HISS gives an O interstitial defect near the Al2O3–GaN(0001) interface (5.1 Å into the amorphous Al2O3 from interface 2, the N face, (000-1), of GaN against Al2O3, bonded to 2 Al + 1 O at charge 0, bonded to 3 Al at charge -2, Fermi level at the VBM of GaN, against O2 molecules) (remark: one site in one model; the defect moves or rebonds away from this site; its depth differs with its charge; not checked against measurements) a ΔEf, charge state -1 of 2.36 eV.

r²SCAN+rVV10//rev-vdW-DF2 predicts that SiH3SiHSiH3 adsorbed on F-precovered (16.3 nm⁻²) Si-terminated NbSi2(10-12) (in-plane cell area 1.53 nm²) (remark: the same calculation in rev-vdW-DF2 missed its lab check on clean surfaces; the surface itself rearranges; the layer rearranges into a lower form than its reference; the layer has a lower arrangement that the search missed; may include a further rebuilding of the surface) has a formation energy ΔEf with respect to gaseous SiH4 and H2 of -0.25 eV.

r²SCAN+rVV10//rev-vdW-DF2 predicts that Al(CH3CH(CH2)CH3)(EtCp) adsorbed on Al-terminated NiAl(100) (remark: the same calculation in rev-vdW-DF2 missed its lab check; an adsorbate's ring lies on the surface, and has nearly left its metal; some starts fell apart, so it may be short-lived) has a formation energy w.r.t. Al(s) + CH4(g) + H2(g) of 8.31 eV.

r²SCAN+rVV10//rev-vdW-DF2 predicts that CCHCHCHC adsorbed on Al-terminated D023-ZrAl3(110) (remark: the same calculation in rev-vdW-DF2 missed its lab check) has a formation energy ΔEf with respect to gaseous CH4 and H2 of 7.10 eV.

HSE06 (relaxed in HSE06) predicts that V_O in a-In-Sn-Zn-O (In:Sn:Zn = 4:1:1) (averaged over sites, EF = CBM, ½O2 reference) (remark: a learned potential made the glass; not checked against measurements; some of its traps are shallow in r2SCAN, and may ionise in a larger cell; at some sites another trap is over 1 eV lower) has a ΔEf (charge 0) of 3.19 eV.

rev-vdW-DF2 gives CH2 on Si-precovered (15.6 nm⁻²), Si-terminated NiSi2(111) (in-plane cell area 1.15 nm²) (remark: this method missed its lab check on clean surfaces; the surface itself rearranges; an adsorbed state may be short-lived) a formation energy ΔEf with respect to gaseous CH4 and H2 of 0.97 eV and a ΔΔE_ads vs. clean surface (positive = weaker binding) of -0.09 eV.

r2SCAN predicts that near-interfacial O_i defect in an a-HfO2/a-Al2O3 stack (1.8 Å from interface 1 inside amorphous HfO2, coordinated by 2 Al + 1 O in the +2 charge state and by 4 Al in the -2 state, Fermi level at the a-HfO2 valence-band maximum, isolated O2 molecule as reference) (remark: one site in one model; the defect moves or rebonds away from this site; not checked against measurements) has a ΔEf, charge state 0 of 0.75 eV.

RPBE//rev-vdW-DF2 gives Ru(CO) adsorbed on O-precovered (16.7 nm⁻²) Al-terminated RuAl(100) (in-plane cell area 1.07 nm²) (remark: the same calculation in rev-vdW-DF2 missed its lab check on clean surfaces; the surface itself rearranges; the layer rearranges into a lower form than its reference; the layer has a lower arrangement that the search missed) a reaction energy to form it from solid ruthenium and gaseous CH4, H2O and H2 of 3.28 eV.

DD-PBE0 predicts that one added water molecule (whole or as two hydroxyls) in amorphous Ga-Zn oxide (Ga:Zn = 1:2) (at a site beside a void where it rests at charge 0 as two hydroxyls, with O bonded to Ga at 1.92 Å, Zn at 2.00 Å, Zn at 2.19 Å, and O bonded to Ga at 1.86 Å, Zn at 1.95 Å, Fermi level at the conduction band minimum, against water vapour) (remark: a learned potential made the glass; not checked against measurements, and a related check on crystals missed; without dispersion; one site in one model) has a ΔEf (charge 0) of -1.11 eV.

RPBE//rev-vdW-DF2 gives RhCl2 adsorbed on the AlCl-precovered (5.9 nm⁻²), Al/Rh-terminated RhAl(110) surface (in-plane cell area 1.01 nm²) (remark: the same calculation in rev-vdW-DF2 missed its lab check on clean surfaces; the layer rearranges into a higher form than its reference, and a lower one may exist; an adsorbed state may be short-lived) a formation energy w.r.t. Rh(s) + HCl(g) + H2(g) of 1.33 eV and a ΔΔE_ads vs. clean surface (positive = weaker binding) of 2.29 eV.

rev-vdW-DF2 gives AlCl3I on θ-CuAl2(101), Al/Cu termination (remark: this method missed its lab check; some starts fell apart, so it may be short-lived) a reaction energy to form it from solid aluminum and gaseous HCl, HI and H2 of -5.63 eV.

HSE06 predicts that interstitial Si atom in the vicinity of the SiO2/Si3N4 interface (2.4 Å into the amorphous Si3N4 from interface 1, bonded to 2 N + 1 O + 1 Si at charge +2, bonded to 2 N + 1 Si at charge -2, Fermi level at the VBM of amorphous Si3N4, against Si) (remark: one site in one model; not checked against measurements) has a ΔEf, charge state +2 of -0.62 eV.

optB88-vdW//rev-vdW-DF2 predicts that OH on the (110) surface of molybdenum precovered with 12.5 CO species per nm² (in-plane cell area 1.12 nm²) (remark: the same calculation in rev-vdW-DF2 missed its lab check on clean surfaces) has a formation energy ΔEf with respect to gaseous H2O and H2 of -0.85 eV and a ΔΔE_ads vs. clean surface (positive = weaker binding) of 0.61 eV.

HSE06 predicts that the N_O defect in a-Ga-Zn-O (Ga/Zn = 5/1) (O site, d(Ga–O) = 1.84, 1.86, 2.01 Å in the defect-free cell, EF = E_CBM, chemical potentials from ½N2 and ½O2) (remark: a learned potential made the glass; not checked against measurements, and a related check on crystals missed; one site in one model; may include the glass's own relaxation; includes a lasting rearrangement of the glass) has a ΔEf (charge +1) of 6.53 eV.

HISS predicts that interstitial H near SiO2 on Si-strained Si0.5Ge0.5(001) (0.6 Å into the amorphous SiO2 from interface 1, bonded to 1 Si at charge +1, bonded to 1 Si at charge -1, Fermi level at the VBM of Si0.5Ge0.5, against H2 molecules) (remark: one site in one model; includes a wider rearrangement of the stack; not checked against measurements) has a ΔEf, charge state +1 of -0.26 eV.

HISS gives interstitial oxygen near the interface of an Al2O3 layer on Ga-terminated GaAs(001) (0.7 Å into the GaAs from interface 2, the lower cation-terminated (001) face of GaAs against Al2O3, bonded to 4 Al at charge 0, bonded to 2 Al at charge -2, Fermi level at the VBM of GaAs, against O2 molecules) (remark: one site in one model; the defect moves or rebonds away from this site; not checked against measurements) a ΔEf, charge state 0 of -1.87 eV.

HSE06 gives the F_O defect in melt-quenched amorphous InGaZnO4 (quench rate: 270 K/ps) (average over 3 sites with 2 In and 1 Ga in the defect anion's first shell, εF at the CBM, chemical potentials ½E(F2) and ½E(O2)) (remark: a learned potential made the glass; not checked against measurements; some of its traps are shallow in r2SCAN, and may ionise in a larger cell) a ΔEf (charge -1) of 0.54 eV.

r2SCAN gives a Ga vacancy near the interface of pseudomorphic Al0.25Ga0.75N on GaN(0001) (4.2 Å into the GaN from interface 2, the N face, (000-1), of GaN against Al0.25Ga0.75N, at a site bonded to 4 N, Fermi level at the VBM of GaN, against α-Ga) (remark: one site in one model; the defect moves or rebonds away from this site; not checked against measurements) a ΔEf, charge state +4 of 7.50 eV and a ΔEf, charge state +2 of 7.44 eV.

rev-vdW-DF2 gives Mo adatom on Si-terminated Mo3Si(110) at an Si precoverage of 11.8 nm⁻² (in-plane cell area 1.35 nm²) (remark: this method missed its lab check on clean surfaces; the surface itself rearranges) an E_f vs. bulk Mo of 0.24 eV and a ΔΔE_ads vs. clean surface (positive = weaker binding) of -0.95 eV.

rev-vdW-DF2 predicts that atomic O adsorbed on Ru(10-15) precovered with 2.2 tmm per nm² (1.35 nm² cell, tmm: trimethylenemethane) (remark: this method missed its lab check on clean surfaces; the layer rearranges into a lower form than its reference; the search may have missed a lower arrangement of the layer) has a formation energy ΔEf with respect to gaseous H2O and H2 of -0.86 eV and a ΔΔE_ads vs. clean surface (positive = weaker binding) of -0.09 eV.

HSE06 gives Al2O3/Al0.25Ga0.75N(0001) with N_O near the interface (0.7 Å into the amorphous Al2O3 from interface 1, the Ga face, (0001), of Al0.25Ga0.75N against Al2O3, at a site bonded to 2 Al + 1 Ga, Fermi level at the VBM of Al0.25Ga0.75N, against N2 molecules and O2 molecules) (remark: one site in one model; a lower electronic state wasn't relaxed; not checked against measurements) a ΔEf, charge state +3 of 2.88 eV.

optB88-vdW//rev-vdW-DF2 gives CHC_ads on rhodium (100) (remark: the same calculation in rev-vdW-DF2 missed its lab check) a formation energy ΔEf with respect to gaseous CH4 and H2 of 1.88 eV.

HSE06 predicts that near-interfacial nitrogen vacancy in the HfO2/GaN(0001) system (1.5 Å into the GaN from interface 1, the Ga face, (0001), of GaN against HfO2, at a site bonded to 4 Ga, Fermi level at the VBM of GaN, against N2 molecules) (remark: one site in one model; not converged with the cell's size; not checked against measurements) has a ΔEf, charge state -2 of 10.36 eV and a ΔEf, charge state -3 of 14.11 eV.

r2SCAN gives interstitial H near the interface of SiO2 on the polar faces of Al0.25Ga0.75N (0.0 Å into the amorphous SiO2 from interface 2, the N face, (000-1), of Al0.25Ga0.75N against SiO2, bonded to 1 O at charge +1, bonded to 1 N at charge -1, Fermi level at the VBM of Al0.25Ga0.75N, against H2 molecules) (remark: one site in one model; the H stays a proton, with its electrons on the stack's own atoms; not checked against measurements) a ΔEf, charge state 0 of 0.70 eV and a ΔEf, charge state -1 of 3.18 eV.